- Zr4Sb5 in P63/mcm: r2SCAN+rVV10 density 7.78 g/cm³, cohesive energy 4.80 eV/atom, states at Fermi level 0.618 per eV per atom
- NaMnO$_{4}$ in C2/m: GGA-PBE volume 23.2 Å³/atom
- CaYb2I6 in P42/m: r²SCAN volume 58.1 Å³/atom
- Ag3Ga in P63/mmc: r²SCAN energy of formation 0.01 eV/atom